Calculated properties

Q: What does GGA-PBEsol give for ZnCdSe2 [No. 156] (carriers: electrons, per-atom: 0.1)?
A: The Tc at 0.1 e/atom electron doping is 2.9 K, the superconducting Tc from an anisotropic calculation with 0.1 excess electrons/atom is 3.0 K, the λ at an electron doping of 0.1 e/atom is 0.74 and the logarithmic average phonon frequency ω_log at a doping of 0.1 electrons per atom is 7.1 meV.